PdMnFe2 (Cmmm); HSE06 hybrid DFT (remark: not the ground state); average DOS within approximately ±0.2 eV of the Fermi level 0.357 states/eV per atom; spin polarization P close to the Fermi level -39.97 %; maximum spin magnetic moment on a single atom 4.136 μ_B
ZnPtAl5 (P4/mmm), on the lattice of MgPtAl5; HISS; theoretical band gap 0.00 eV
Ga6As5Sb (Pmm2); HSE06 hybrid DFT; theoretical smallest valence-to-conduction band gap at the same k-point 0.972 eV
omega-niobium, +1.5% uniaxial deformation along [1-100]; HSEsol; lowest zone-center optical phonon frequency (negative if imaginary) -170.1 cm-1
Ga2ZnSe3Te (P1); r2SCAN meta-GGA; atomic volume 25.9 Å3/atom
AuVNb2 (P4/mmm); GGA-PBEsol; bulk elastic modulus 193 GPa
GaAuZr2 (I4/mmm); DFT-LDA; atomic volume 18.0 Å3/atom
Cu3RuLa2 (R-3m); GGA-PBEsol; formation enthalpy -0.16 eV per atom
TiSe2Cl2 (P-1); HSE06+D3; lowest zone-center optical phonon frequency (negative if imaginary) 68.60 cm-1
Zr3GeO8 (C2/m); PET-MAD-S 1.6 (machine-learned potential); lowest zone-center optical phonon frequency (negative if imaginary) 80.26 cm-1; κ_l,avg (300 K) 7.845 W m⁻¹ K⁻¹; mean phonon thermal conductivity κ_ph at 300 K, excluding phonon-isotope scattering 7.922 W m⁻¹ K⁻¹
Ge3Sn2S3Se2 (R3m), pressurized to 2 GPa; r2SCAN meta-GGA (remark: without LO-TO splitting); highest Γ-point phonon frequency 261 cm-1
SnV3N (Pm-3m); LAK; atomic volume 13.3 Å3/atom